First-principles data

tetragonal AgCuAl3(110) surface (space group I4mm), 5.9-Å-thick slab; HSE06; density of states within about 0.2 eV of the Fermi energy: 0.390 states/eV per atom
tetragonal YRu2GeP (space group I4mm), V_{Ru}⁰ center, 25-atom host supercell; r2SCAN; density of states within about 0.4 eV of the Fermi energy: 0.417 states/eV per atom
trigonal Hf4ZrS6Se4 (space group P3m1), Se_{S}⁰ center (site 1 of 6), 45-atom host supercell; HSE06+D3(BJ); calculated maximum bandgap in the neighbourhood of the Fermi energy: 1.259 eV; calculated energy of the lowest unoccupied state relative to the highest occupied state: 1.259 eV
orthorhombic Hf2Ag7Au (space group Amm2); HSE06; calculated energy band gap: 0.0 eV